First-principles data

With HSE06, we obtain for trigonal Al2Ca2S5 (P-3m1) a calculated direct band gap of 2.64 eV.